compound  case  theory  remark  result
gadolinium-doped Hf<sub>0.5</sub>Zr<sub>0.5</sub>O<sub>2</sub> in the polar Pca2_1 phase, Gd on 6.25% of cation sites with compensating V_O on 1.56% of O sites  film orientation (001), -2% biaxial strain, single quasi-random Hf<sub>15</sub>Zr<sub>15</sub>Gd<sub>2</sub>O<sub>63</sub> supercell, lowest unconstrained path located for switching 32 formula units  r2SCAN+rVV10  4f levels left out  transition-state cell volume normalized per cation site 33.18 Å³; calculated band-gap energy (at the transition state) 4.02 eV
gaseous SF6⁺  doublet, in loosely held pieces, cation of: sulfur hexafluoride  ωB97X-D3(BJ)  -  E<sub>ZPE</sub> 0.510 eV; max. harmonic vib. freq. 1093 1/cm
wurtzite ZnO with Mg on 66.7% of the cation sites  (0001) film at -2% biaxial strain, one quasi-random Mg32Zn16O48 cell  DFT-PBEsol  not checked against measurements  a 3.202 angstrom; lattice parameter c 5.238 angstrom
an adlayer of atomic Cl on Si-terminated Mo3Si(110)  1.35 nm² cell  rev-vdW-DF2  the surface itself rearranges; at best metastable in rev-vdW-DF2; may be far too high, as forms that rebuild the surface were set aside  work function Φ at 13.3 nm⁻² 5.62 eV; mean Bader charge per adsorbate at 13.3 per nm² -0.65 e
Si<sub>44</sub>N<sub>62</sub>H<sub>26</sub> supercell representing amorphous SiN:H with 20 at% H  one Xe atom, diffusion bottleneck of a single cell, in an Si6N5H1 ring, centered 0.79 Å from the closest atom of the guest-free glass, closest contact d(Xe–H) = 2.36 Å  r2SCAN+rVV10  not checked against measurements; the glass is a bond-switching model; bonds of the glass change  activation energy for permeation, from the gas phase to the top of the easiest path through the glass 6.82 eV; diffusion activation energy E<sub>D</sub> (maximum along the most favourable pathway through the glass, measured from the most stable site) 7.31 eV; ΔE<sub>ZPE</sub> for the barrier to permeation 0.02 eV
silicon (Si)  Zr<sub>i</sub>, charge +2, spin 1, about C3v symmetry, nucleus: Zr with 10 Si at 2.52 to 2.85 Å, part of the defect and with the most spin  PBEsol on HSE06 geometries  not checked against measurements  ⁹¹Zr quadrupole coupling constant C<sub>Q</sub> -6.68 MHz
oxidation of the SiGe model compound Ge(SiH<sub>3</sub>)F<sub>2</sub>–H at the Ge–H bond with HO<sub>2</sub>⁻ in aqueous solution  extra explicit H2O: 3, etchant: 1 mol/L, reaction type: multistep oxidation  r2SCAN-D4/SMD//B3LYP-D4  this method missed its lab check; ωB97M-V's barriers for Ge and SiGe are far above those from measured etch rates  free energy of activation ΔG<sub>act</sub> (25 °C, max. rise from reactants or any prior minimum, even off-path) 73.5 kJ mol⁻¹; common logarithm of the transition-state theory (TST) rate per bond per second in 1 molar etchant at 25 °C -0.1
amorphous indium gallium zinc oxide with an atomic ratio of In:Ga:Zn = 2:1:1  O atom (bonded to 3 In; 3.83 Å from the defect) at interstitial H (charge -1; as a hydroxyl; nearest metals In at 2.6 Å, Zn at 2.6 Å, In at 2.6 Å, In at 2.6 Å and Zn at 2.7 Å)  HSE06 on r2SCAN geometries  such values missed their lab check; a learned potential made the glass; it may ionize in a larger cell; metals trap two of the electrons, and in HSE06 such forms are almost never as stable as charge +1  ¹⁷O C_Q 4.67 MHz
bond scission in RhCl(PF3)2* to give RhCl(PF3)* and PF3* on Rh(111) with a pre-existing C2H5 adlayer of density 5.1 nm⁻²  1.57 nm² cell  harmonic transition-state theory on RPBE//rev-vdW-DF2  may be too fast, as any rise to the separated fragments isn't counted; the reactant is unbound in this method, so this means little  log10 of the forward rate constant in s⁻¹ at 200 °C 8.6; log10 of the forward rate constant in s⁻¹ at 300 °C 9.3; log10 of the forward rate constant in s⁻¹ at 400 °C 9.8
gas-phase electron-impact dissociative ionization e + FeBr(CO)<sub>3</sub> → Fe(CO)<sub>3</sub>⁺ + Br + 2e  -  PBE0-D3(BJ)//ωB97X-D3(BJ)  not checked against measurements; a ground state's spin is unsure  thermochemical threshold at 0 K 10.05 eV
AlH3(N(CH3)3) adsorbed on Al-terminated RuAl(100) precovered with 16.7 O per nm²  surface cell area 1.07 nm²  optB88-vdW//rev-vdW-DF2  the same calculation in rev-vdW-DF2 missed its lab check on clean surfaces; the surface itself rearranges; the layer rearranges into a lower form than its reference; an adsorbed state may be short-lived; it may split as it lands; the layer has a lower arrangement that the search missed; it binds differently on the clean surface  ΔE<sub>ads</sub> relative to the clean surface (positive = weaker adsorption) 1.61 eV
diffusion of subsurface O toward the Al-terminated Al<sub>3</sub>Ti(110) surface  least strongly bound atom of the O adlayer (10.0 nm⁻², 7 per cell), from its lowest-energy site within 2.15 Å below the surface to its lowest-energy adsorption site, other adatoms remaining on the surface  rev-vdW-DF2 + harmonic transition-state theory  not checked against measurements; the layer reconstructs the surface, and other reconstructions may be lower; metastable, as a structure with another adatom moved lies lower; rough, as the saddle is mainly a motion of other atoms  log₁₀[k(200 °C)/s⁻¹] 6.3; log₁₀[k(300 °C)/s⁻¹] 7.4; log₁₀[k(400 °C)/s⁻¹] 8.2
Ru(0001) (clean surface)  C atom (in C2H6FSi; bonded to 3 H and Si; one of 2 alike) of reacted SiMe3F (split into C2H6FSi (on Ru) and CH3 (on Ru)), coverage 0.99 × 10¹⁴ cm⁻²  r2SCAN ΔSCF on r2SCAN+rVV10 geometries  not checked against measurements; other products may be lower  core-level C 1s binding-energy shift (relative to C bonded to 3 H and Si in gaseous SiMe3F, after adding the adsorbate-free surface's work function) -1.35 eV; initial-state part of the C 1s shift (relative to C bonded to 3 H and Si in gaseous SiMe3F, after adding the adsorbate-free surface's work function) 0.85 eV; final-state (screening) part of the C 1s shift (relative to C bonded to 3 H and Si in gaseous SiMe3F, after adding the adsorbate-free surface's work function) -2.20 eV
amorphous InGaZnO4 with 6.9 OH per nm²  surface Ga atom (bonded to 4 O, and to N of the adsorbate; 2.3 Å below the adsorbate-free surface's top heavy atom) beside intact adsorbed NH3, coverage 0.86 per nm²  PBEsol ΔSCF on r2SCAN+rVV10 geometries  its lab check passed, but had no case like this; one small patch, and a learned potential made the glass; the surface is metastable, as it has a lower form; its calibration, in a metal, may not carry over  E<sub>B</sub>(Ga 2p3/2) (adsorbate-free surface E<sub>vac</sub> = 0, calibrated to one experimental line) 1122.01 eV
asymmetric Σ3 (110)/(114)[1-10] tilt grain boundary in CsCl-type RhAl  -  DFT-r2SCAN  not checked against measurements  E<sub>GB</sub> 1.448 J m⁻²; area-normalized excess volume 0.42 angstrom
amorphous indium gallium zinc oxide with an atomic ratio of In:Ga:Zn = 1:3:2  interstitial H (charge 0; as H on metal; nearest metals Zn at 1.6 Å, Ga at 2.5 Å, Zn at 2.8 Å, Ga at 3.0 Å and In at 3.2 Å)  DFT-r2SCAN  not checked against measurements; a learned potential made the glass; the structure isn't a minimum in HSE06; this form is never the stable one in HSE06  rms EPR linewidth ΔB<sub>rms</sub> (whole pattern, In, Ga and H hyperfine structure) 14.7 mT; overall ESR hyperfine broadening from In, Ga and H nuclei (standard deviation σ, single dominant nucleus excluded) 3.3 mT; unpaired-spin participation ratio relative to the cell size (about 170 atoms) 0.040